Calculated properties

r2SCAN+rVV10 run on α-quartz SiO2(10-10) with 7.6 vicinal silanols per nm², after adsorbing 6.1 HF per nm², 1.31 nm² supercell (remark: from a provisional projection) finished: back-bond strength as mean ICOHP before modification, Si–O bonds that stay intact at surface Si bonding to 1 added F = -9.04 eV, mean ICOHP of the intact Si–O back bonds after modification, for surface Si bonded to 1 added F = -9.20 eV